Simulation summary

DFT-PBEsol predicts that a platinum dopant on a nickel site (PtNi) (site 4 of 4) in Ni9GeSb2 (space group No. 123) (5.56% Pt doping) has a density of states within about 0.4 eV of the Fermi level of 0.690 states/eV per atom.